DFT results

VNi5 [Cmmm] (+3% uniaxial strain along [001], other dimensions held) was studied in DFT (PBEsol), where its DOS within ~0.2 eV of E_F equals 1.093 states/eV per atom, its energy relative to the unstrained structure equals 9.163 meV per atom and its applied uniaxial stress (σ > 0 for tension) equals 8.965 GPa.

Within mTASK, ZrFeMnGe₂ [#119] (at 1.5 GPa) is found to have a DOS within ~0.2 eV of E_F of 0.358 states/eV per atom, a spin polarization near the Fermi level of -30.25 % and a largest local magnetic moment (spin contribution) of 3.508 μB.

Within optB88-vdW, CoTi₇ [#200] is found to have a DOS within ~0.2 eV of E_F of 1.841 states/eV per atom.

CuRu [#221] was studied in MS-B86bl, where its DOS within ~0.2 eV of E_F equals 1.218 states/eV per atom and its average v_F equals 3.817 10⁵ m/s.

Within DFT (PBEsol), AlMo₂Ni₃ [#123] is found to have a DOS within ~0.2 eV of E_F of 0.816 states/eV per atom, a Voigt–Reuss–Hill shear modulus of 107.8 GPa, a Young's modulus (Voigt–Reuss–Hill average) of 279.6 GPa, an elastic constant C11 of 393.3 GPa, an elastic constant C12 of 123.7 GPa and an elastic constant C13 of 184.6 GPa.

Within r2SCAN meta-GGA, Co₃PdSiGe₃ [#8] (-0.8% biaxial strain in the (100) plane) is found to have a DOS within ~0.2 eV of E_F of 0.506 states/eV per atom, an energy relative to the unstrained structure of 1.056 meV per atom and an average in-plane stress (tensile positive) of -1.659 GPa.

Within AM05, beta-molybdenum monoboride (+1.6% uniaxial strain along [010]) (remark: doubtful: the k-mesh, or the interpolation on it, may be too coarse) is found to have a DOS within ~0.2 eV of E_F of 0.477 states/eV per atom and an average v_F of 5.634 10⁵ m/s.

NbRu4Al3 [Cmmm] (+0.8% biaxial strain in the (100) plane) was studied in DFT (PBEsol), where its DOS within ~0.2 eV of E_F equals 0.485 states/eV per atom, its energy relative to the unstrained structure equals 2.373 meV per atom and its average in-plane stress (tensile positive) equals 3.376 GPa.